Computed values

Calculations on the (100) face of Cu₂SiS₃ in Cmc2₁, #36 (10.8 Å thick) with r2SCAN yield a surface energy per unit area of 0.3 J/m². With r2SCAN, we obtain for SnAuAg in F4̄3m, #216 a near-Fermi-level density of states (DOS, window half-width ≈ 0.4 eV) of 0.372 states/eV per atom. With PBEsol, we obtain for the (110) face of Co₂IrCr in Cmcm, #63 (8.8 Å thick) (remark: doubtful) a surface energy per unit area of 3.2 J/m². With LDA, we obtain for a free-standing 2D crystal of 1T-CaI₂ (4-layer slab) an E_vac − E_VBM of 6.8 eV. Calculations on the (010) surface of AlBN2 in Pc (11.3 Å film) with SevenNet-0 (machine-learned potential) yield a surface energy per unit area of 1.8 J/m². Calculations on an antimony atom occupying a selenium lattice site (site 1 of 2) in Cu₃PS₂Se₂ in Pmn2₁, #31 (1 of 8 replaced) with PBEsol (remark: doubtful: the moment doesn't fit the electron count, so bands are partly filled on this k-mesh) yield a net μ_spin per cell of 0.629 μ_B and a largest on-site spin moment of 0.100 μ_B. Calculations on a neutral silicon vacancy (site 2 of 5) in Mo₄Ge₃Si₅ in P4mm, #99 (48-atom simulation cell, with respect to the elemental phases) with HSE06 (remark: doubtful: it includes the strain energy of another functional's geometry) yield an E_form of 2.9 eV. Calculations on the (110) face of Pd₂RhV₂ in I4/mmm, #139 (5.7 Å thick) with r2SCAN yield a near-Fermi-level density of states (DOS, window half-width ≈ 0.2 eV) of 1.126 states/eV per atom.